DFT results

Formula, Symmetry, Method, Result
HfZr2Al, "P4/mmm, No. 123", r2SCAN, colour CIELAB (L*) 81; colour CIELAB (a*) -1; colour CIELAB (b*) -1; colour CIELAB (C*) 1
Hf5CuZn4, "P4/mmm, No. 123", r2SCAN, states at the Fermi level 0.52 per eV per atom
Ni2RhPt3, "Cmmm, No. 65", r2SCAN, "sizes of spin moments (with spin-orbit coupling, Ni) 0.97 μB; sizes of spin moments (with spin-orbit coupling, Rh) 0.89 μB; sizes of spin moments (with spin-orbit coupling, Pt) 0.40 μB; net spin moment (with spin-orbit coupling) 3.84 μB per formula unit"
Cs3YTh2S6, "C2/m, No. 12", r²SCAN+rVV10, wavelength (dip in reflectance) 510 nm; reflectance (dip in reflectance) 9 %
BaGeP, "Pmma, No. 51", r²SCAN+rVV10, unscreened plasma energy of free electrons 3.67 eV; least unscreened plasma energy over polarisations 2.49 eV; lowest plasmon 11.57 eV; sunlight absorbed by an opaque piece 60 %; daylight through a 10 nm film 48 %; width of hyperbolic range 0.00 eV
CaHf4Rh5, P4/mmm, r2SCAN, plasma frequency 4.42 eV; rms Fermi velocity 4.79 ×10⁵ m/s; resistivity times mean free path 12.7 ×10⁻¹⁶ Ω m²; lowest plasma frequency 3.74 eV; highest plasma frequency 4.73 eV; resistivity times mean free path along best axis 11.0 ×10⁻¹⁶ Ω m²
KZnMnBr5, C2/c, r²SCAN+U+rVV10, volume 29.8 Å³/atom
Ba6IrCu2, "Pnnm, No. 58", r2SCAN, formation energy -0.07 eV/atom
SrLaAu2, "Fm-3m, No. 225", r2SCAN, interband ε2 (0.5 eV) 81; interband ε2 (0.75 eV) 28; interband ε2 (1 eV) 13; interband ε2 (1.25 eV) 11; interband ε2 (1.5 eV) 11; interband ε2 (2 eV) 7.2
Yb3Sn5, Cmcm, r2SCAN, permittivity at 633 nm (ε1) -5.2; permittivity at 633 nm (ε2) 29
Nb2BS MAX phase, -, r2SCAN, "electrons per atom (filled shells, Nb 4d) 4.1; band centre from the Fermi level (filled shells, Nb 4d) -3.65 eV; electrons per atom (filled shells, B 2p) 2.5; band centre from the Fermi level (filled shells, B 2p) -3.42 eV; electrons per atom (filled shells, S 3p) 4.5; band centre from the Fermi level (filled shells, S 3p) -5.65 eV"
Ca2NiCuSn4, "Amm2, No. 38", r2SCAN, formation energy -0.44 eV/atom